First-principles data

1. rhombohedral cesium germanium iodide (11-20) covered by tetragonal manganese dioxide (100): r²SCAN+rVV10 with HSE06 band edges valence band discontinuity ΔEv (positive if higher in MnO2) -2.01 eV, conduction band discontinuity ΔEc (positive if higher in MnO2) -1.30 eV
2. HfS3 on SnSe2: r²SCAN+rVV10 with HSE06 band edges conduction band discontinuity ΔEc (positive if higher in HfS3) 0.382 eV
3. cubic platinum (111) on hexagonal aluminum nitride (11-20): r²SCAN+rVV10 with HSE06 band edges (remark: this method failed a lab check: a barrier's change between two metals on one substrate) electron Schottky barrier 3.42 eV, hole Schottky barrier 2.23 eV; vs experimental value: Pt on AlN: Schottky barrier for electrons 0.9 eV (film, 293 K, apparent barrier, ideality factor 5.5, Si-doped n-type, 2 nm GaN cap, forward I-V)
4. Heusler ScCu2In [Fm-3m]: r2SCAN (remark: the crystal is unstable) energy liberated by reaction with solid Al 0.64 eV per Al atom
5. tetragonal zinc thiogallate (100) covered by orthorhombic calcium titanate (010): r²SCAN+rVV10 with HSE06 band edges valence band discontinuity ΔEv (positive if higher in CaTiO3) 2.12 eV, conduction band discontinuity ΔEc (positive if higher in CaTiO3) 2.47 eV
6. rhombohedral nickel(II) sulfide (11-20)/rhombohedral RbErS2 (10-14): r²SCAN+rVV10 shortest film–substrate distance 2.23 Å, interface dipole potential 1.49 eV
7. monoclinic tantalum triselenide (001) on hafnium oxide (110) [Pca21]: r²SCAN+rVV10 with HSE06 band edges (remark: this method failed a lab check: a barrier's change between two metals on one substrate) electron Schottky barrier 4.44 eV, hole Schottky barrier 1.60 eV
8. rhombohedral sodium yttrium sulfide (10-14) covered by tetragonal bismuth oxybromide (001): r²SCAN+rVV10 with HSE06 band edges valence band discontinuity ΔEv (positive if higher in BiOBr) -2.05 eV, conduction band discontinuity ΔEc (positive if higher in BiOBr) -2.44 eV
9. cubic lithium telluride (110) covered by orthorhombic SrSi6N8 (100), coincidence cell 2: r²SCAN+rVV10 with HSE06 band edges valence band discontinuity ΔEv (positive if higher in SrSi6N8) -2.32 eV, conduction band discontinuity ΔEc (positive if higher in SrSi6N8) -0.796 eV
10. MoSi2 on AlGaSb2(001): r²SCAN with HSE06 band edges (remark: this method failed a lab check: a barrier's change between two contacts on one III–V crystal; this method failed a lab check: a barrier's change between two nitrides or other such compounds on Si or Ge) electron Schottky barrier 0.601 eV, hole Schottky barrier 0.247 eV
11. cubic nickel (111)/orthorhombic thorium disulfide (001): r²SCAN+rVV10 (remark: this method failed a lab check: work of separation) work of separation W_sep 1.97 J m⁻²
12. Immm Ti3B4(001) on Fm-3m Na2Te(111): r²SCAN+rVV10 with HSE06 band edges (remark: this method failed a lab check: a barrier's change between two metals on one substrate) electron Schottky barrier -0.237 eV, hole Schottky barrier 2.96 eV
13. cubic ruthenium monosilicide (100)/rhombohedral MgAl2Se4 (0001): r²SCAN+rVV10 work of separation W_sep 0.669 J m⁻², shortest film–substrate distance 2.52 Å, interface dipole potential 0.632 eV
14. rhombohedral KYS2 (10-14) covered by monoclinic barium dititanate (10-1): r²SCAN+rVV10 with HSE06 band edges valence band discontinuity ΔEv (positive if higher in BaTi2O5) -0.804 eV, conduction band discontinuity ΔEc (positive if higher in BaTi2O5) -0.486 eV
15. cubic titanium nitride (100) on rhombohedral Bi2GeTe4 (0001): r²SCAN+rVV10 with HSE06 band edges (remark: this method failed a lab check: a barrier's change between two metals on one substrate) hole Schottky barrier 1.06 eV
16. Fm-3m LaH2(111) on Pmn21 WTe2(001): r²SCAN+rVV10 work of separation W_sep 1.10 J m⁻², shortest film–substrate distance 3.16 Å, contact potential Vc -2.17 eV
17. orthorhombic scandium monogermanide (111)/rhombohedral RbLuO2 (10-11): r²SCAN+rVV10 (remark: this method failed a lab check: work of separation) work of separation W_sep 0.642 J m⁻²
18. orthorhombic Ca3SiO (001) covered by tetragonal magnesium fluoride (110): r²SCAN+rVV10 with HSE06 band edges valence band discontinuity ΔEv (positive if higher in MgF2) -8.18 eV, conduction band discontinuity ΔEc (positive if higher in MgF2) 0.898 eV
19. germanium/Al0.125Ga0.875As0.25P0.5Sb0.25 heterojunction, pseudomorphic on Ge(110): HSE06 + spin-orbit coupling (remark: this method failed a lab check: barrier for electrons) conduction band discontinuity ΔEc (positive if higher in Al0.125Ga0.875As0.25P0.5Sb0.25) 0.311 eV
20. LaOCl on antimonene: r²SCAN+rVV10 binding energy Eb 10.1 meV/Å², interlayer spacing 3.58 Å, interface dipole energy -0.103 eV
21. cubic holmium oxide (110)/cubic calcium fluoride (110): r²SCAN+rVV10 work of separation W_sep 2.04 J m⁻², shortest film–substrate distance 2.22 Å, interface dipole potential 0.551 eV
22. monoclinic yttrium tantalate (010) covered by hexagonal cadmium selenide (11-20): r²SCAN+rVV10 with HSE06 band edges valence band discontinuity ΔEv (positive if higher in CdSe) 2.71 eV, conduction band discontinuity ΔEc (positive if higher in CdSe) -1.46 eV
23. tetragonal TiAlN2 (001) [rock salt (100)]/orthorhombic RuGa2 (111): r²SCAN+rVV10 (remark: this method failed a lab check: work of separation) work of separation W_sep 1.85 J m⁻²
24. cubic zinc telluride (110) covered by hexagonal molybdenum diselenide (0001): r²SCAN+rVV10 with HSE06 band edges valence band discontinuity ΔEv (positive if higher in MoSe2) 0.0553 eV, conduction band discontinuity ΔEc (positive if higher in MoSe2) -0.577 eV